* Al3As2Sb [P-3m1]: OFR2 volume 19.8 Å³ per atom
* Y2TaMoCSi2 [Cm, #8], on the lattice of Y2CrMoCSi2: HSE12+SOC density of states within about 0.2 eV of the Fermi level 0.252 states/eV per atom
* ordered BeSnP1.5As0.5 [C2, #5]: DFT-PBEsol energy of formation -0.21 eV per atom
* Rn [P63/mmc, #194]: vdW-DF3-opt2 volume 62.5 Å³ per atom
* Ba2LuRuO6 [Fm-3m]: optPBE-vdW net moment 0.30 μB per atom
* Ba2ZnO3 [P-3m1, #164]: DFT-PBEsol (remark: without LO-TO splitting) top optical phonon 428 cm⁻¹
* Y4Ni2ZnGa [R-3m, #166]: PET-OMat-S (machine-learned potential) bulk modulus 71 GPa
* CdZrO3 [Pnma, #62], on the lattice of CaZrO3: B3PW91 theoretical band gap 4.36 eV
* In2GaAs3 [C2/m, #12], +2% biaxial strain in the (001) plane: hybrid DFT (HSE06) density of states within about 0.4 eV of the Fermi level 0.265 states/eV per atom
* Ag2Cu7 [P-31m, #162]: SevenNet-l3i5 (machine-learned potential) bulk modulus 133 GPa
* Lu2NiO4 [Fmmm]: hybrid DFT (HSE06) theoretical band gap 2.87 eV
* Sc5SiTe4 [I4/m], +3% biaxial strain in the (001) plane: DFT-PBEsol density of states within about 0.2 eV of the Fermi level 0.615 states/eV per atom, energy relative to the unstrained cell 18.94 meV/atom, mean in-plane stress, positive in tension 3.882 GPa
* CuGaSe2 [Ibam, #72]: DFT (LDA) theoretical smallest direct gap 1.104 eV [observed: CuGaSe2 (I-42d): band gap = 1.6 eV]
* Ti2VSi3 [Amm2, #38], +0.5% biaxial strain in the (010) plane: DFT (r2SCAN) density of states within about 0.2 eV of the Fermi level 0.543 states/eV per atom, energy relative to the unstrained cell 0.380 meV/atom, mean in-plane stress, positive in tension 1.158 GPa
* Al5N3PAs [R3m, #160]: hybrid DFT (HSE06) density of states within about 0.2 eV of the Fermi level 0.067 states/eV per atom
* Ag2ZnF4 [I4/mmm, #139]: DFT-PBEsol hole mass (harmonic mean over directions) 2.075 m_e